crystal	symmetry	method	Frohlich mass (hole) [m_e]	Frohlich mass (electron) [m_e]
high-pressure clinoenstatite (magnesium metasilicate)	-	DFT (r2SCAN)	3.7	0.43
InGeS₃	P3̄1m	DFT (r2SCAN)	1.7	0.21
GaAl₇O₁₂	R3̄	DFT (r2SCAN)	6.6	0.44
Mg₂SiSe₄	Pnma	DFT (r2SCAN)	0.87	0.50
spinel Tm₂MgSe₄	-	DFT (r2SCAN)	0.82	0.38
chalcopyrite copper aluminum diselenide	-	DFT (r2SCAN)	0.76	0.16
AgCd2GaSe2S2	Cm	DFT (r2SCAN)	0.60	0.14
Mg2CdSeS2	Cmc21	DFT (r2SCAN)	1.7	0.25
Cu2CdSiTe2Se2	Fmm2	DFT (r2SCAN)	0.53	0.11
thortveitite-type indium disilicate	-	DFT (r2SCAN)	5.8	0.38
Zn₂SnSiAs₄	I4̄	DFT (r2SCAN)	0.34	0.069
calciotantite (CaTa₄O₁₁)	-	DFT (r2SCAN)	3.2	5.6